formula	symmetry	system	functional	remark	result	expt.
BaO2	Pnma	-	AM05	doubtful: it includes the strain energy of another functional's geometry	ΔH_f -1.81 eV/atom	BaO2 (I4/mmm): formation enthalpy = -629.7 kJ/mol, or -2.175 eV/atom (298 K)
SrCa2Ga2	P4/mbm, tetragonal	lanthanum incorporated on the strontium sublattice (La_Sr), 1 in 6	DFT-PBEsol	-	electronic DOS in a window of about ±0.4 eV centered on the Fermi energy 0.813 states/eV per atom	-
GaAl2P3	Cc, monoclinic	-	DFT-r2SCAN	-	compression modulus 90 GPa	-
CrAl3	-	(0001) film, about 9 Å thick	MS0	-	electronic DOS in a window of about ±0.2 eV centered on the Fermi energy 0.473 states/eV per atom; near-E_F spin polarization 1.69 %; maximum spin magnetic moment on a single atom 3.093 Bohr magnetons	-
CsI2Br (cesium bromodiiodide)	Pnma, orthorhombic	-	DFT-r2SCAN	-	unit-cell parameter a 10.98 Å; unit-cell edge length b 6.722 Å; cell length c 9.861 Å	-
MgZnHg2SeTe3	Pmm2, orthorhombic	-	PBEsol+D3(BJ)	doubtful: the gap is so narrow that the bands may be inverted	directionally averaged hole effective mass (harmonic mean) 0.070 m_0	-
GaPOS3	P1, triclinic	neutral phosphorus-on-gallium antisite defect (P_Ga), 36-atom cell, from the pure elements	DFT (LDA)	doubtful: it includes the strain energy of another functional's geometry	ΔE_f 2.82 eV	-
La2Cu6P3	P-62m	(10-10) surface, 18.5 Å film	DFT-HSE06	doubtful: it includes the strain energy of another functional's geometry	E_surf 0.94 J m⁻²	-
KF	Pm-3m	(110) surface, 9.0 Å film	DFT-HSE06	-	E_surf 0.31 J m⁻²	-
CsCuCdSe2	C2/m, monoclinic	neutral vacancy on the cesium sublattice (V_Cs), 30-atom cell, from the pure elements	DFT-PBEsol	-	ΔE_f 2.91 eV	-
Al3BP3As	Pmm2, orthorhombic	(100)-oriented surface, 9.2 Å film	vdW-DF3-opt2	doubtful: it includes the strain energy of another functional's geometry	E_surf 0.96 J m⁻²	-
anatase TiO2	I41/amd	(101) surface, 7.0 Å film	HSE12s	-	computed band-gap energy 4.81 eV	bulk TiO2 (anatase, I41/amd): band gap = 3.2 eV (bulk value)
SrAgTaS4	P21/m	-	r²SCAN+D3(BJ)-ATM+SOC	-	volume 24.4 Å³/atom	-
SnGe2STe2	P3m1	Al substituting for Ge (next to 3 S and 3 Te), 1 in 8	DFT-r2SCAN	-	unit-cell parameter a 4.196 Å; cell length c 10.57 Å; mean distance between the dopant and its 6 nearest neighbours 2.736 Å; volume change per atom -1.781 %	-
GeSi6	I41/amd, tetragonal	gallium incorporated on the silicon sublattice (Ga_Si) (site 1 of 3), 4.17% Ga	r²SCAN+rVV10	-	computed maximum bandgap in the neighbourhood of the Fermi energy 0.412 eV; computed highest occupied to lowest unoccupied eigenvalue gap 0.000 eV	-
Nb4AlC2P	P-6m2, hexagonal	neutral aluminum-on-niobium antisite defect (Al_Nb) (site 1 of 2), 32-atom cell	DFT-HSE06	-	electronic DOS in a window of about ±0.4 eV centered on the Fermi energy 0.308 states/eV per atom	-
Ti2RuPt5	Pbam	neutral Ti-on-Ru antisite, 32-atom cell, from the pure elements	DFT-HSE06	doubtful: it includes the strain energy of another functional's geometry	ΔE_f -0.66 eV	-
SrPd4Ag	F-43m, cubic	zirconium incorporated on the strontium sublattice (Zr_Sr), 1 in 4	DFT (LDA)	-	electronic DOS in a window of about ±0.4 eV centered on the Fermi energy 0.655 states/eV per atom	-
Ba3Y2O6	I4/mmm	(101) surface, 12.8 Å film	DFT-HSE06	-	computed minimum direct band gap 3.865 eV	-
Ti3Ru	Fm-3m	-	PET-OMat-S (machine-learned potential)	-	G_Hill 26.50 GPa; VRH Young's modulus 74.55 GPa; C11 172.5 GPa; C12 113.6 GPa; C44 24.68 GPa; Poisson's ratio (Voigt–Reuss–Hill average) 0.407	-
V5Si3	I4/mcm	-	DFT-PBEsol	-	ΔH_f -0.64 eV/atom	formation enthalpy = -94 kcal/mol (298 K)
ordered Ba0.5Sr0.5F	R-3m, rhombohedral	(11-20)-oriented surface, 6.6 Å film	r²SCAN-L	-	electronic DOS in a window of about ±0.2 eV centered on the Fermi energy 0.336 states/eV per atom	-
Al6P2As3Sb	Pmm2, orthorhombic	neutral vacancy on the arsenic sublattice (V_As) (site 2 of 3), 24-atom cell, from the pure elements	SevenNet-0 (machine-learned potential)	-	ΔE_f 3.11 eV	-
Hf4ZrS8Te2	-	chlorine incorporated on the sulfur sublattice (Cl_S) (site 2 of 4) in a sheet, 1 in 24	DFT-HSE06	-	substitutional energy 0.14 eV	-
Na2AuCoO4	Amm2, orthorhombic	(010)-oriented surface, 9.0 Å film	r²SCAN+rVV10	not the ground state	maximum spin magnetic moment on a single atom 1.627 Bohr magnetons	-
MnGaGe	P4/nmm, tetragonal	aluminum incorporated on the gallium sublattice (Al_Ga), 1 in 8	PBEsol+DMFT	-	largest lasting magnetic moment of any d shell in the paramagnetic regime 2.246 Bohr magnetons; highest instantaneous on-site magnetic moment of the d electrons 2.785 Bohr magnetons	-
LiNbO3-type magnesium titanate	R3c, rhombohedral	germanium incorporated on the titanium sublattice (Ge_Ti), 1 in 8	DFT-r2SCAN	-	computed maximum bandgap in the neighbourhood of the Fermi energy 3.801 eV; computed highest occupied to lowest unoccupied eigenvalue gap 3.801 eV	undoped MgTiO3 (geikielite, R-3): band gap = 3.7 eV
ordered Zr0.25Ti0.75Te3	Cm, monoclinic	-	DFT (LDA)	-	electronic DOS in a window of about ±0.4 eV centered on the Fermi energy 0.384 states/eV per atom	-
Bi4Sb2S2Te7	P1, triclinic	-	HSE06+D3(BJ)	-	computed band-gap energy 0.57 eV	-
La4YSc3O12	P-1, triclinic	-	DFT-HSE06	-	computed band-gap energy 5.90 eV	-
Cd5Hg3Se4Te4	Pm, monoclinic	phosphorus incorporated on the tellurium sublattice (P_Te) (site 1 of 4), 1 in 8	r²SCAN+rVV10	-	substitutional energy 1.62 eV	-
V8AlGe2	C2/m, monoclinic	(001)-oriented surface, 11.2 Å film	DFT-PBEsol	-	near-E_F spin polarization -0.08 %; maximum spin magnetic moment on a single atom 1.401 Bohr magnetons	-